[PBEsol] Ta in Im-3m, cubic, Mn_Ta at the 1/2⟨111⟩ screw dislocation, Burgers vector 1/2⟨111⟩, line along ⟨111⟩, one defect per 8.5 Å of line (remark: the same calculation in r2SCAN missed its lab check): binding energy to the dislocation (positive = attractive) = 0.03 eV
[PBE0-D3(BJ)//ωB97X-D3(BJ)] reaction As(CF3)2(g) + e⁻ → As(CF3)(g) + CF3⁻(g) (remark: not checked against measurements): thermochemical onset at 0 K = 0.88 eV